Within HSE06+SOC, electrons as charge carriers in yttrium carbodiimide (Y₂(CN₂)₃) [C2/m] is found to have a 300 K Seebeck coefficient when doped to 1e+18 carriers per cubic centimeter of -593 μV K⁻¹, a 300 K Seebeck coefficient when doped to 1e+19 carriers per cubic centimeter of -394 μV K⁻¹, a 300 K Seebeck coefficient when doped to 1e+20 carriers per cubic centimeter of -197 μV K⁻¹ and a 300 K Seebeck coefficient when doped to 1e+21 carriers per cubic centimeter of -35 μV K⁻¹.

Holes in Ba2SrF6 [Immm] was studied in r²SCAN+SOC (remark: The holes are so heavy that they may hop rather than move in bands, which the calculation assumes), where its 300 K Seebeck coefficient when doped to 1e+18 carriers per cubic centimeter equals 815 μV K⁻¹, its 300 K Seebeck coefficient when doped to 1e+19 carriers per cubic centimeter equals 616 μV K⁻¹, its 300 K Seebeck coefficient when doped to 1e+20 carriers per cubic centimeter equals 418 μV K⁻¹ and its 300 K Seebeck coefficient when doped to 1e+21 carriers per cubic centimeter equals 220 μV K⁻¹.

Within r²SCAN+SOC, electrons as charge carriers in normal spinel magnesium orthostannate is found to have a 300 K Seebeck coefficient when doped to 1e+18 carriers per cubic centimeter of -344 μV K⁻¹, a 300 K Seebeck coefficient when doped to 1e+19 carriers per cubic centimeter of -161 μV K⁻¹ and a 300 K Seebeck coefficient when doped to 1e+20 carriers per cubic centimeter of -46 μV K⁻¹.

Within r²SCAN+SOC, electrons in SrAuScTe3 [P21/m] (remark: The undoped crystal's own electrons and holes change the coefficient by 10 μV/K or more up to 10¹⁸ per cm³ at 300 K, up to 10¹⁹ at 600 K and up to 10¹⁹ at 900 K, and the second set's often at heavier doping and lower temperature too. Those values, of which some even have their sign reversed, hang on the gap, and on giving electrons and holes the same relaxation time. r2SCAN usually makes a gap too narrow. HSE06 gives these bands a gap of 0.57 eV) is found to have a 300 K Seebeck coefficient when doped to 1e+18 carriers per cubic centimeter of -401 μV K⁻¹, a 300 K Seebeck coefficient when doped to 1e+19 carriers per cubic centimeter of -226 μV K⁻¹, a 300 K Seebeck coefficient when doped to 1e+20 carriers per cubic centimeter of -78 μV K⁻¹ and a 300 K Seebeck coefficient when doped to 1e+21 carriers per cubic centimeter of -19 μV K⁻¹.

Holes in Cs2KSmCl6 [Fm-3m] was studied in r²SCAN+SOC, where its 300 K Seebeck coefficient when doped to 1e+18 carriers per cubic centimeter equals 748 μV K⁻¹, its 300 K Seebeck coefficient when doped to 1e+19 carriers per cubic centimeter equals 550 μV K⁻¹, its 300 K Seebeck coefficient when doped to 1e+20 carriers per cubic centimeter equals 351 μV K⁻¹ and its 300 K Seebeck coefficient when doped to 1e+21 carriers per cubic centimeter equals 154 μV K⁻¹.

Electrons as charge carriers in I-copper tungsten sulfide was studied in HSE06+SOC, where its 300 K Seebeck coefficient when doped to 1e+18 carriers per cubic centimeter equals -578 μV K⁻¹, its 300 K Seebeck coefficient when doped to 1e+19 carriers per cubic centimeter equals -381 μV K⁻¹, its 300 K Seebeck coefficient when doped to 1e+20 carriers per cubic centimeter equals -191 μV K⁻¹ and its 300 K Seebeck coefficient when doped to 1e+21 carriers per cubic centimeter equals -83 μV K⁻¹.

Valence-band holes in La₄TiO₄Se₄ [C2/m] was studied in HSE06+SOC, where its 300 K Seebeck coefficient when doped to 1e+18 carriers per cubic centimeter equals 617 μV K⁻¹, its 300 K Seebeck coefficient when doped to 1e+19 carriers per cubic centimeter equals 420 μV K⁻¹, its 300 K Seebeck coefficient when doped to 1e+20 carriers per cubic centimeter equals 235 μV K⁻¹ and its 300 K Seebeck coefficient when doped to 1e+21 carriers per cubic centimeter equals 69 μV K⁻¹.

Valence-band holes in PrAuSn intermetallic [P6₃mc] was studied in HSE06, where its 300 K Seebeck coefficient when doped to 1e+18 carriers per cubic centimeter equals -21 μV K⁻¹, its 300 K Seebeck coefficient when doped to 1e+19 carriers per cubic centimeter equals -21 μV K⁻¹ and its 300 K Seebeck coefficient when doped to 1e+20 carriers per cubic centimeter equals -10 μV K⁻¹.

Within HSE06+SOC, electrons in CdZnSe2 [P3m1] is found to have a 300 K Seebeck coefficient when doped to 1e+18 carriers per cubic centimeter of -232 μV K⁻¹, a 300 K Seebeck coefficient when doped to 1e+19 carriers per cubic centimeter of -81 μV K⁻¹ and a 300 K Seebeck coefficient when doped to 1e+20 carriers per cubic centimeter of -22 μV K⁻¹.

Within r²SCAN+SOC, valence-band holes in magnesium hafnate (MgHfO₃) [R3̄] is found to have a 300 K Seebeck coefficient when doped to 1e+18 carriers per cubic centimeter of 836 μV K⁻¹, a 300 K Seebeck coefficient when doped to 1e+19 carriers per cubic centimeter of 637 μV K⁻¹, a 300 K Seebeck coefficient when doped to 1e+20 carriers per cubic centimeter of 439 μV K⁻¹ and a 300 K Seebeck coefficient when doped to 1e+21 carriers per cubic centimeter of 240 μV K⁻¹.

Electrons as charge carriers in barium nickel carbide BaNiC₂ [Amm2] was studied in r²SCAN+SOC (remark: The undoped crystal's own electrons and holes change the coefficient by 10 μV/K or more up to 10¹⁸ per cm³ at 300 K, up to 10¹⁹ at 600 K and up to 10²⁰ at 900 K, and the second set's often at heavier doping and lower temperature too. Those values hang on the gap, and on giving electrons and holes the same relaxation time. r2SCAN usually makes a gap too narrow. HSE06 gives these bands a gap of 0.77 eV), where its 300 K Seebeck coefficient when doped to 1e+18 carriers per cubic centimeter equals -639 μV K⁻¹, its 300 K Seebeck coefficient when doped to 1e+19 carriers per cubic centimeter equals -457 μV K⁻¹, its 300 K Seebeck coefficient when doped to 1e+20 carriers per cubic centimeter equals -264 μV K⁻¹ and its 300 K Seebeck coefficient when doped to 1e+21 carriers per cubic centimeter equals -93 μV K⁻¹.

Within r²SCAN+SOC, electrons as charge carriers in BABF (BaAl(BO₃)F₂) [P6₃/m] is found to have a 300 K Seebeck coefficient when doped to 1e+18 carriers per cubic centimeter of -394 μV K⁻¹, a 300 K Seebeck coefficient when doped to 1e+19 carriers per cubic centimeter of -203 μV K⁻¹, a 300 K Seebeck coefficient when doped to 1e+20 carriers per cubic centimeter of -61 μV K⁻¹ and a 300 K Seebeck coefficient when doped to 1e+21 carriers per cubic centimeter of -50 μV K⁻¹.

Within HSE06+SOC, electrons as charge carriers in lanthanum titanium oxynitride (LaTiO₂N) [I2₁2₁2₁] is found to have a 300 K Seebeck coefficient when doped to 1e+18 carriers per cubic centimeter of -513 μV K⁻¹, a 300 K Seebeck coefficient when doped to 1e+19 carriers per cubic centimeter of -317 μV K⁻¹, a 300 K Seebeck coefficient when doped to 1e+20 carriers per cubic centimeter of -146 μV K⁻¹ and a 300 K Seebeck coefficient when doped to 1e+21 carriers per cubic centimeter of -63 μV K⁻¹.

Electrons in InP3 [R-3m] was studied in r²SCAN+SOC (remark: The undoped crystal's own electrons and holes change the coefficient by 10 μV/K or more up to 10²⁰ per cm³ at 300 K, up to 10²⁰ at 600 K and up to 10²⁰ at 900 K, and the second set's often at heavier doping and lower temperature too. Those values, of which some even have their sign reversed, hang on the overlap, and on giving electrons and holes the same relaxation time. r2SCAN can close a real gap. HSE06 gives these bands no gap), where its 300 K Seebeck coefficient when doped to 1e+18 carriers per cubic centimeter equals 13 μV K⁻¹, its 300 K Seebeck coefficient when doped to 1e+19 carriers per cubic centimeter equals 13 μV K⁻¹, its 300 K Seebeck coefficient when doped to 1e+20 carriers per cubic centimeter equals 9 μV K⁻¹ and its 300 K Seebeck coefficient when doped to 1e+21 carriers per cubic centimeter equals -11 μV K⁻¹.

Within HSE06+SOC, valence-band holes in calcium hafnium oxide Ca₂Hf₇O₁₆ [R3̄] is found to have a 300 K Seebeck coefficient when doped to 1e+18 carriers per cubic centimeter of 668 μV K⁻¹, a 300 K Seebeck coefficient when doped to 1e+19 carriers per cubic centimeter of 470 μV K⁻¹, a 300 K Seebeck coefficient when doped to 1e+20 carriers per cubic centimeter of 273 μV K⁻¹ and a 300 K Seebeck coefficient when doped to 1e+21 carriers per cubic centimeter of 86 μV K⁻¹.

Within HSE06+SOC, electrons as charge carriers in phosphorus oxynitride (PON) [I2₁2₁2₁] is found to have a 300 K Seebeck coefficient when doped to 1e+18 carriers per cubic centimeter of -489 μV K⁻¹, a 300 K Seebeck coefficient when doped to 1e+19 carriers per cubic centimeter of -298 μV K⁻¹, a 300 K Seebeck coefficient when doped to 1e+20 carriers per cubic centimeter of -150 μV K⁻¹ and a 300 K Seebeck coefficient when doped to 1e+21 carriers per cubic centimeter of -52 μV K⁻¹.

Holes in Cu2ScInO4 [P-3m1] was studied in r²SCAN+SOC (remark: The undoped crystal's own electrons and holes change the coefficient by 10 μV/K or more up to 10¹⁹ per cm³ at 900 K, and the second set's often at heavier doping and lower temperature too. Those values hang on the gap, and on giving electrons and holes the same relaxation time. r2SCAN usually makes a gap too narrow. HSE06 gives these bands a gap of 2.10 eV), where its 300 K Seebeck coefficient when doped to 1e+18 carriers per cubic centimeter equals 808 μV K⁻¹, its 300 K Seebeck coefficient when doped to 1e+19 carriers per cubic centimeter equals 609 μV K⁻¹, its 300 K Seebeck coefficient when doped to 1e+20 carriers per cubic centimeter equals 411 μV K⁻¹ and its 300 K Seebeck coefficient when doped to 1e+21 carriers per cubic centimeter equals 213 μV K⁻¹.

Electrons as charge carriers in PtP₂O₆ [Pmna] was studied in r²SCAN+SOC, where its 300 K Seebeck coefficient when doped to 1e+18 carriers per cubic centimeter equals -719 μV K⁻¹, its 300 K Seebeck coefficient when doped to 1e+19 carriers per cubic centimeter equals -521 μV K⁻¹, its 300 K Seebeck coefficient when doped to 1e+20 carriers per cubic centimeter equals -324 μV K⁻¹ and its 300 K Seebeck coefficient when doped to 1e+21 carriers per cubic centimeter equals -134 μV K⁻¹.

Valence-band holes in zinc silicate phase II was studied in r²SCAN+SOC (remark: The holes are so heavy that they may hop rather than move in bands, which the calculation assumes), where its 300 K Seebeck coefficient when doped to 1e+18 carriers per cubic centimeter equals 804 μV K⁻¹, its 300 K Seebeck coefficient when doped to 1e+19 carriers per cubic centimeter equals 605 μV K⁻¹, its 300 K Seebeck coefficient when doped to 1e+20 carriers per cubic centimeter equals 407 μV K⁻¹ and its 300 K Seebeck coefficient when doped to 1e+21 carriers per cubic centimeter equals 211 μV K⁻¹.

Valence-band holes in magnesium zinc selenide MgZnSe₂ [Pmn2₁] was studied in r²SCAN+SOC, where its 300 K Seebeck coefficient when doped to 1e+18 carriers per cubic centimeter equals 535 μV K⁻¹, its 300 K Seebeck coefficient when doped to 1e+19 carriers per cubic centimeter equals 341 μV K⁻¹, its 300 K Seebeck coefficient when doped to 1e+20 carriers per cubic centimeter equals 164 μV K⁻¹ and its 300 K Seebeck coefficient when doped to 1e+21 carriers per cubic centimeter equals 49 μV K⁻¹.

Electrons as charge carriers in SbP₃O₉ [Cc] was studied in r²SCAN+SOC, where its 300 K Seebeck coefficient when doped to 1e+18 carriers per cubic centimeter equals -584 μV K⁻¹, its 300 K Seebeck coefficient when doped to 1e+19 carriers per cubic centimeter equals -387 μV K⁻¹, its 300 K Seebeck coefficient when doped to 1e+20 carriers per cubic centimeter equals -202 μV K⁻¹ and its 300 K Seebeck coefficient when doped to 1e+21 carriers per cubic centimeter equals -73 μV K⁻¹.

Within r²SCAN+SOC, electrons as charge carriers in spinel cadmium thioaluminate [Fd3̄m] is found to have a 300 K Seebeck coefficient when doped to 1e+18 carriers per cubic centimeter of -475 μV K⁻¹, a 300 K Seebeck coefficient when doped to 1e+19 carriers per cubic centimeter of -284 μV K⁻¹, a 300 K Seebeck coefficient when doped to 1e+20 carriers per cubic centimeter of -124 μV K⁻¹ and a 300 K Seebeck coefficient when doped to 1e+21 carriers per cubic centimeter of -36 μV K⁻¹.

Valence-band holes in Ba₄Si₂Te₅Se₃ [P1] was studied in r²SCAN+SOC, where its 300 K Seebeck coefficient when doped to 1e+18 carriers per cubic centimeter equals 452 μV K⁻¹, its 300 K Seebeck coefficient when doped to 1e+19 carriers per cubic centimeter equals 260 μV K⁻¹, its 300 K Seebeck coefficient when doped to 1e+20 carriers per cubic centimeter equals 110 μV K⁻¹ and its 300 K Seebeck coefficient when doped to 1e+21 carriers per cubic centimeter equals 21 μV K⁻¹.

Within r²SCAN+SOC, electrons as charge carriers in copper germanium telluride (Cu₂GeTe₃) [Imm2] (remark: The undoped crystal's own electrons and holes change the coefficient by 10 μV/K or more up to 10²⁰ per cm³ at 300 K, up to 10²¹ at 600 K and up to 10²¹ at 900 K, and the second set's often at heavier doping and lower temperature too. Those values, of which some even have their sign reversed, hang on the overlap, and on giving electrons and holes the same relaxation time. r2SCAN can close a real gap) is found to have a 300 K Seebeck coefficient when doped to 1e+18 carriers per cubic centimeter of -1 μV K⁻¹, a 300 K Seebeck coefficient when doped to 1e+19 carriers per cubic centimeter of -2 μV K⁻¹, a 300 K Seebeck coefficient when doped to 1e+20 carriers per cubic centimeter of -5 μV K⁻¹ and a 300 K Seebeck coefficient when doped to 1e+21 carriers per cubic centimeter of -16 μV K⁻¹.

Electrons as charge carriers in CdSnAsP [R3m] was studied in r²SCAN+SOC (remark: The undoped crystal's own electrons and holes change the coefficient by 10 μV/K or more up to 10¹⁹ per cm³ at 300 K, up to 10²⁰ at 600 K and up to 10²⁰ at 900 K, and the second set's often at heavier doping and lower temperature too. Those values hang on the overlap, and on giving electrons and holes the same relaxation time. r2SCAN can close a real gap. HSE06 gives these bands a gap of 0.05 eV), where its 300 K Seebeck coefficient when doped to 1e+18 carriers per cubic centimeter equals -33 μV K⁻¹, its 300 K Seebeck coefficient when doped to 1e+19 carriers per cubic centimeter equals -52 μV K⁻¹, its 300 K Seebeck coefficient when doped to 1e+20 carriers per cubic centimeter equals -71 μV K⁻¹ and its 300 K Seebeck coefficient when doped to 1e+21 carriers per cubic centimeter equals -26 μV K⁻¹.

Within r²SCAN+SOC, valence-band holes in cervantite (antimony tetroxide) is found to have a 300 K Seebeck coefficient when doped to 1e+18 carriers per cubic centimeter of 647 μV K⁻¹, a 300 K Seebeck coefficient when doped to 1e+19 carriers per cubic centimeter of 450 μV K⁻¹, a 300 K Seebeck coefficient when doped to 1e+20 carriers per cubic centimeter of 259 μV K⁻¹ and a 300 K Seebeck coefficient when doped to 1e+21 carriers per cubic centimeter of 107 μV K⁻¹.

Valence-band holes in Ba₂TeSe₅ [Cm] was studied in r²SCAN+SOC (remark: The undoped crystal's own electrons and holes change the coefficient by 10 μV/K or more up to 10¹⁸ per cm³ at 600 K and up to 10¹⁹ at 900 K, and the second set's often at heavier doping and lower temperature too. Those values, of which some even have their sign reversed, hang on the gap, and on giving electrons and holes the same relaxation time. r2SCAN usually makes a gap too narrow. HSE06 gives these bands a gap of 0.99 eV), where its 300 K Seebeck coefficient when doped to 1e+18 carriers per cubic centimeter equals 532 μV K⁻¹, its 300 K Seebeck coefficient when doped to 1e+19 carriers per cubic centimeter equals 338 μV K⁻¹, its 300 K Seebeck coefficient when doped to 1e+20 carriers per cubic centimeter equals 164 μV K⁻¹ and its 300 K Seebeck coefficient when doped to 1e+21 carriers per cubic centimeter equals 43 μV K⁻¹.

Within HSE06+SOC, valence-band holes in tetragonal lead titanate [P4mm] is found to have a 300 K Seebeck coefficient when doped to 1e+18 carriers per cubic centimeter of 486 μV K⁻¹, a 300 K Seebeck coefficient when doped to 1e+19 carriers per cubic centimeter of 290 μV K⁻¹, a 300 K Seebeck coefficient when doped to 1e+20 carriers per cubic centimeter of 115 μV K⁻¹ and a 300 K Seebeck coefficient when doped to 1e+21 carriers per cubic centimeter of 29 μV K⁻¹.

Electrons as charge carriers in aluminum tin sulfide Al₂SnS₄ [Cccm] was studied in HSE06+SOC, where its 300 K Seebeck coefficient when doped to 1e+18 carriers per cubic centimeter equals -489 μV K⁻¹, its 300 K Seebeck coefficient when doped to 1e+19 carriers per cubic centimeter equals -293 μV K⁻¹, its 300 K Seebeck coefficient when doped to 1e+20 carriers per cubic centimeter equals -116 μV K⁻¹ and its 300 K Seebeck coefficient when doped to 1e+21 carriers per cubic centimeter equals -55 μV K⁻¹.

Within r²SCAN+SOC, electrons as charge carriers in strontium magnesium copper antimonide Sr₃Mg₂Cu₂Sb₄ [P3̄m1] (remark: The undoped crystal's own electrons and holes change the coefficient by 10 μV/K or more up to 10¹⁹ per cm³ at 600 K and up to 10²⁰ at 900 K, and the second set's often at heavier doping and lower temperature too. Those values, of which some even have their sign reversed, hang on the gap, and on giving electrons and holes the same relaxation time. r2SCAN usually makes a gap too narrow. HSE06 gives these bands a gap of 0.60 eV) is found to have a 300 K Seebeck coefficient when doped to 1e+18 carriers per cubic centimeter of -540 μV K⁻¹, a 300 K Seebeck coefficient when doped to 1e+19 carriers per cubic centimeter of -344 μV K⁻¹, a 300 K Seebeck coefficient when doped to 1e+20 carriers per cubic centimeter of -158 μV K⁻¹ and a 300 K Seebeck coefficient when doped to 1e+21 carriers per cubic centimeter of -54 μV K⁻¹.

Holes in NbSeCl3 [P2/c] was studied in HSE06+SOC, where its 300 K Seebeck coefficient when doped to 1e+18 carriers per cubic centimeter equals 572 μV K⁻¹, its 300 K Seebeck coefficient when doped to 1e+19 carriers per cubic centimeter equals 375 μV K⁻¹, its 300 K Seebeck coefficient when doped to 1e+20 carriers per cubic centimeter equals 188 μV K⁻¹ and its 300 K Seebeck coefficient when doped to 1e+21 carriers per cubic centimeter equals 57 μV K⁻¹.

Within r²SCAN+SOC, holes in BaSi2 [P4332] (remark: The undoped crystal's own electrons and holes change the coefficient by 10 μV/K or more up to 10¹⁸ per cm³ at 300 K, up to 10²⁰ at 600 K and up to 10²⁰ at 900 K, and the second set's often at heavier doping and lower temperature too. Those values hang on the gap, and on giving electrons and holes the same relaxation time. r2SCAN usually makes a gap too narrow. HSE06 gives these bands a gap of 0.36 eV) is found to have a 300 K Seebeck coefficient when doped to 1e+18 carriers per cubic centimeter of 263 μV K⁻¹, a 300 K Seebeck coefficient when doped to 1e+19 carriers per cubic centimeter of 254 μV K⁻¹, a 300 K Seebeck coefficient when doped to 1e+20 carriers per cubic centimeter of 108 μV K⁻¹ and a 300 K Seebeck coefficient when doped to 1e+21 carriers per cubic centimeter of 18 μV K⁻¹.